crystal; symmetry; case; functional; computed band gap [eV]
TiSn2S3Se3; P3m1; -; optB86b-vdW; 0.17
trigonal Ge6 Ni2 Ru1; P-3m1; cell parameters taken from RuNi2Si6; DFT-LDA; 0.00